{"compound": "the product complex of the gas-phase ligand exchange MoO(CH3)Cl3 + Al(CH3)3 → MoO(CH3)2Cl2 + Al(CH3)2Cl", "system": "singlet", "method": "ωB97X-D3(BJ)", "Al–Cl distance (bond formed in the reaction) [Å]": 2.22, "MBO(Al–Cl) for the bond formed during the reaction": 0.75}
{"compound": "pre-reactive complex for gas-phase ligand exchange between Sn(CH₃)Cl₃ and Al(CH₃)₃ to form Sn(CH₃)₂Cl₂ and Al(CH₃)₂Cl", "system": "spin-zero state", "method": "ωB97X-D3(BJ)", "Al–Cl distance (bond formed in the reaction) [Å]": 2.56, "MBO(Al–Cl) for the bond formed during the reaction": 0.31}